At the PBE0-D3(BJ) level, the gas-phase reaction PbH2 → PbH + H (remark: spin-orbit coupling is treated only roughly) shows a bond dissociation enthalpy (BDE) at 298 K of 202.7 kJ/mol and a reaction entropy at 298 K and 1 bar of 98 J/(mol K).

At the RPBE//rev-vdW-DF2 level, the reaction Ni(CH3CH(CH3)NC(CH2)NCH(CH3)CH3)(iPr-amd)* → Ni(iPr-amd)* + CH3CH(CH3)NC(CH2)NCH(CH3)CH3* on Ni/Si-terminated NiSi(111) (iPr-amd: N,N'-diisopropylacetamidinate) (remark: this method puts whole depositions too far uphill) shows a reaction energy relative to isolated adsorbed species, without coadsorbate interactions of -2.01 eV.

At the LC-ωPBE-D3(BJ)/SMD//B3LYP-D4 level, Ti–O bond cleavage in Ti(OH)3-OTi(OH)3 (a cluster model of TiO2) by H2O2 in aqueous solution with the reagent's O–O bond left intact (1 M etchant, 3 more waters treated explicitly, bond from the metal to the incoming group forms first) (remark: this method missed its lab check; the change with temperature is unreliable; the metal has fewer neighbors than in many solids, so may react far more easily than its film; the metal may hold too few waters; ωB97M-V's barriers on metals are below measured ones; forms with a further bridge, which can be much lower, were left out) shows a base-10 logarithm of the per-bond Eyring rate in s⁻¹ at 80 °C and an etchant concentration of 1 mol L⁻¹ of 2.3.

At the ωB97M(2)//PBE0-D3(BJ) level, the gas-phase reaction HfEt4 + HF → HfEt3F + C2H6 shows an enthalpy of reaction at 298 K of -246.7 kJ/mol.